{"formula": "TaTiCSi", "sg": "R3m, No. 160", "xc": "DFT (PBE)", "lowest optical phonon at the zone centre (negative if imaginary) [cm⁻¹]": 143.3}
{"formula": "TiMoS3Se", "sg": "P3m1, No. 156", "xc": "GFN1-xTB (tight binding)", "remark": "doubtful: it relaxed to a cell whose proportions differ from the given one's by over 8%", "volume [Å³/atom]": 18}